Simulation summary

## monoclinic SrY3Si4 in Cm
PET-OMAD-S (machine-learned potential) results
S-wave velocity of the polycrystalline material: 3.453 km s⁻¹
Debye temperature (elastic): 405.2 K

## InAl in P21/m, on the lattice of InSn
GGA-PBEsol results
electronic density of states near the Fermi level (within about 0.2 eV): 0.476 states/eV per atom
mean Fermi speed: 10.45 10⁵ m/s
ħω_p (directional average): 9.323 eV
⟨ρλ⟩ (orientational average): 7.580 10⁻¹⁶ Ω m²

## cubic PdSnTe in F-43m
GGA-PBEsol results
remark: doubtful
electrical resistivity at 300 K: 54.0 μΩ-cm

## orthorhombic stannic selenide in C2221
DD-r2SCANH results
calculated electronic band gap: 2.10 eV
measured: SnSe2 (P-3m1): band gap = 1.02 eV

## tetragonal Al2AsP in P-4m2
mBEEF results
volume: 21.6 Å^3/atom

## orthorhombic aluminum orthoarsenate in Cmmm
PET-MAD-S 1.6+D3(BJ) (machine-learned potential) results
remark: without LO-TO splitting
top zone-centre optical mode: 858 cm^-1

## Hf4Sn2Bi5Sb in Fmm2
HSE results
calculated electronic band gap: 0.00 eV

## orthorhombic CaSnPbTe3 in Imm2
SCAN+rVV10 results
remark: doubtful
reciprocal of the direction-averaged inverse hole effective mass: 0.154 mₑ

## orthorhombic Y2CoRu3P4 in C222
PET-OMat-S (machine-learned potential) results
formation enthalpy: -1.01 eV/atom

## Cs2PtS2 in Immm
GGA-PBEsol results
lowest optical phonon frequency at Γ (imaginary shown as negative): 47.69 cm^-1
⟨ε∞⟩: 6.049
static refractive index n(0) averaged over directions: 2.459

## hexagonal BaAu in P63/mmc
GGA-PBEsol results
formation enthalpy: -0.60 eV/atom

## monoclinic TeSe2 in C2/m, ε_[001] = +1%, uniaxial
r2SCAN+D3(BJ) results
strain energy: 0.306 meV atom⁻¹
σ_uniaxial (tensile > 0): 0.370 GPa

## rhombohedral Cd6SeTe5 in R3
HSE results
remark: doubtful: it includes the strain energy of another functional's geometry
formation enthalpy: -0.61 eV/atom

## tetragonal Au4Cu in I4/mmm
optB88-vdW results
volume: 16.7 Å^3/atom

## trigonal Mn3Al2Sn in P-3m1
r²SCAN results
formation enthalpy: -0.06 eV/atom

## monoclinic Ba2YK5S6 in C2/m
r²SCAN results
S-wave velocity of the polycrystalline material: 1.601 km s⁻¹
Debye temperature (elastic): 164.2 K